DFT results

crystal & space group & system & functional & remark & result \\
\hline
rhombohedral Ir$_{4}$ZnGa$_{3}$ & R-3m & - & DFT-HSE06 & - & density of states within about 0.2 eV of the Fermi level 0.117 states/eV per atom \\
rhombohedral tin diselenide & R-3m & under uniaxial strain of +3% in the [11-20] direction, other dimensions fixed & rev-vdW-DF2 & - & density of states within about 0.2 eV of the Fermi level 0.169 states/eV per atom; mean Fermi velocity 2.381 10⁵ m/s; energy relative to the unstrained cell 6.555 meV/atom; uniaxial stress, positive in tension 2.544 GPa \\
tetragonal TaAg$_{8}$ & I4/mmm & external pressure of 4 GPa & DFT-PBEsol & - & density of states within about 0.2 eV of the Fermi level 0.388 states/eV per atom \\
trigonal MoGeO$_{2}$ & P3m1 & keeping the MoSnO$_{2}$ lattice & DFT (LDA) & - & density of states within about 0.2 eV of the Fermi level 0.419 states/eV per atom; mean Fermi velocity 4.969 10⁵ m/s \\
orthorhombic Zr$_{2}$Rh$_{4}$CoNi & Cmmm & - & DFT-PBEsol & - & density of states within about 0.2 eV of the Fermi level 1.021 states/eV per atom \\
cubic Sr$_{2}$FeZnO$_{6}$ & Fm-3m & - & TM & - & density of states within about 0.2 eV of the Fermi level 0.456 states/eV per atom; spin polarisation near the Fermi level -79.33 %; largest spin moment on one atom 2.318 μB \\
rhombohedral AuSnBi & R-3m & - & DFT (LDA) & - & density of states within about 0.2 eV of the Fermi level 0.410 states/eV per atom \\
rhombohedral LaPdCuLi & R3m & +2.4% [11-20]/[1-100] shear strain & DFT-PBEsol & - & density of states within about 0.2 eV of the Fermi level 0.499 states/eV per atom; mean Fermi velocity 4.299 10⁵ m/s; energy relative to the unstrained cell 0.965 meV/atom; shear stress 0.653 GPa \\
orthorhombic ScRu$_{2}$BP & Cmcm & - & DFT-HSE06 & - & density of states within about 0.2 eV of the Fermi level 0.330 states/eV per atom \\
orthorhombic PtAgCuAl & Pmmm & - & WC & - & density of states within about 0.2 eV of the Fermi level 0.364 states/eV per atom; mean Fermi velocity 7.221 10⁵ m/s \\
monoclinic Zr$_{2}$S$_{3}$ & C2/m & under uniaxial strain of -2.25% in the [100] direction, other dimensions fixed & rSCAN & - & density of states within about 0.2 eV of the Fermi level 0.451 states/eV per atom \\
tetragonal Sr$_{4}$CaZn & P4/mmm & -3.6% (001) biaxial strain & DFT-PBEsol & - & density of states within about 0.2 eV of the Fermi level 1.066 states/eV per atom; energy relative to the unstrained cell 9.792 meV/atom; mean in-plane stress, positive in tension -1.139 GPa \\
orthorhombic ErLuNi$_{2}$Ga$_{4}$ & Amm2 & - & DFT-PBEsol & - & density of states within about 0.2 eV of the Fermi level 1.254 states/eV per atom; spin polarisation near the Fermi level -66.37 %; largest spin moment on one atom 2.597 μB \\
AlMoN2 & P-3m1 & - & DFT (LDA) & - & density of states within about 0.2 eV of the Fermi level 0.288 states/eV per atom; mean Fermi velocity 6.171 10⁵ m/s \\
Sr2MnNbO6 & I4/m & - & DFT (LDA) & - & density of states within about 0.2 eV of the Fermi level 0.130 states/eV per atom; spin polarisation near the Fermi level 59.79 %; largest spin moment on one atom 3.372 μB \\
Cu7Au & P-6m2 & - & OFR2 & - & density of states within about 0.2 eV of the Fermi level 0.345 states/eV per atom \\
rhombohedral Ti$_{2}$Se$_{3}$Te & R3m & - & optB88-vdW & - & density of states within about 0.2 eV of the Fermi level 0.630 states/eV per atom \\
orthorhombic WIr$_{2}$Co & Ama2 & - & HSE12s & - & density of states within about 0.2 eV of the Fermi level 0.366 states/eV per atom; spin polarisation near the Fermi level 4.43 %; largest spin moment on one atom 2.359 μB \\
rhombohedral Ga$_{2}$B$_{3}$NAs$_{4}$ & R3m & keeping the Ga$_{2}$B$_{3}$NP$_{4}$ lattice & DFT-r2SCAN & - & density of states within about 0.2 eV of the Fermi level 0.090 states/eV per atom \\
orthorhombic Sc$_{5}$Bi$_{4}$Te & Immm & keeping the Sc$_{5}$Bi$_{4}$Se lattice & DFT-r2SCAN & - & density of states within about 0.2 eV of the Fermi level 0.281 states/eV per atom \\
trigonal HfMoS$_{2}$Te$_{2}$ & P3m1 & - & r2SCAN+rVV10 & doubtful: the average over energy may be far from the value at the Fermi level itself, and can even change the other way & density of states within about 0.2 eV of the Fermi level 0.359 states/eV per atom \\
cubic TiV$_{2}$Mn & Fm-3m & keeping the TiV$_{2}$Mo lattice & DFT-r2SCAN & doubtful & density of states within about 0.2 eV of the Fermi level 0.629 states/eV per atom; mean Fermi velocity 1.693 10⁵ m/s; spin polarisation near the Fermi level -79.34 %; shear modulus (Hill average) 95.04 GPa; Young's modulus (Hill average) 221.3 GPa; elastic constant C11 237.9 GPa \\
Ag3CuAl6 & P3m1 & - & rMS-RPBEl & - & density of states within about 0.2 eV of the Fermi level 0.277 states/eV per atom \\
rhombohedral arsenic & R-3m & - & DFT (LDA) & - & density of states within about 0.2 eV of the Fermi level 0.153 states/eV per atom; mean Fermi velocity 6.803 10⁵ m/s \\
tetragonal AgCu$_{5}$P & P4/mmm & +1.2% (100) biaxial strain & DFT (LDA) & - & density of states within about 0.2 eV of the Fermi level 0.336 states/eV per atom \\
trigonal BaCuTeO$_{6}$ & P312 & - & WC & - & density of states within about 0.2 eV of the Fermi level 0.546 states/eV per atom \\
trigonal NbW$_{2}$S$_{4}$Se$_{2}$ & P-3m1 & - & GFN1-xTB (tight binding) & - & density of states within about 0.2 eV of the Fermi level 0.540 states/eV per atom \\
tetragonal CoVAl & I4mm & keeping the CoFeAl lattice & DFT (LDA) & - & density of states within about 0.2 eV of the Fermi level 0.924 states/eV per atom; mean Fermi velocity 2.524 10⁵ m/s \\
CuNi2In & I-4m2 & - & DFT-r2SCAN & - & density of states within about 0.2 eV of the Fermi level 0.553 states/eV per atom; mean Fermi velocity 5.177 10⁵ m/s \\
orthorhombic Ti$_{2}$Mo$_{2}$CN & Imm2 & -1.5% (100) biaxial strain & DFT-r2SCAN & - & density of states within about 0.2 eV of the Fermi level 0.869 states/eV per atom; energy relative to the unstrained cell 6.389 meV/atom; mean in-plane stress, positive in tension -4.183 GPa \\
tetragonal URuSn$_{5}$ & P4/mmm & - & DFT-HSE06 & - & density of states within about 0.2 eV of the Fermi level 0.440 states/eV per atom; spin polarisation near the Fermi level 26.44 %; largest spin moment on one atom 2.255 μB \\
tetragonal Ti$_{3}$RuZn$_{2}$ & P4/mmm & under uniaxial strain of +3% in the [001] direction & r2SCAN+rVV10 & - & density of states within about 0.2 eV of the Fermi level 0.444 states/eV per atom \\